Simulation summary

* Al2AsSb (P3m1), +1% uniaxial strain along [1-100]: PBE+D3 directional harmonic mean hole mass ⟨1/mh*⟩⁻¹ 0.232 mₑ, strain energy per atom 0.736 meV/atom, uniaxial tensile stress (negative in compression) 0.883 GPa
* tetragonal Ca8Sb4OH2 (#139): PBEsol directional harmonic mean hole mass ⟨1/mh*⟩⁻¹ 0.352 mₑ